Calculated properties

Calculations on a surface O atom (bonded to Si, and to Mg of the adsorbate; 0.3 Å below the adsorbate-free surface's top heavy atom) beside the adsorbed product of the step O-Mg(C5H5)* + NH3 → O-Mg(NH2)* + CpH (earlier: MgCp2 binds at O-H and loses Cp as CpH) on (101) face of alpha-cristobalite SiO₂ carrying 4.9 hydroxyls per square nanometre as single silanols (surface coverage 0.61 nm⁻²) with r²SCAN+rVV10 (remark: the product may have lower forms) yield a bond length O-Si of 1.59 Å and a bond length O-Mg (to the adsorbate) of 1.88 Å.